{"formula": "theta-aluminium oxide", "case": "(N_O + V_Al) complex, charge -1, spin 1/2, on the Al site with 4 O at a mean 1.77 Å and the O site with 3 Al at a mean 1.79 Å, about C1 symmetry, nucleus: O with 1 N at 1.35 Å and 1 Al at 1.95 Å, 1.35 Å from the atom with the most spin", "xc": "DD-PBE0 on HSE06 geometries", "remark": "this charge is never the stable one", "isotropic ¹⁷O hyperfine coupling a [MHz]": -41.1, "axial ¹⁷O hyperfine coupling b (A∥ = a + 2b) [MHz]": -54.5, "quadrupole coupling eQVzz/h of ¹⁷O [MHz]": -12.4, "net spin on the atom (in its Voronoi cell) [electrons]": 0.302}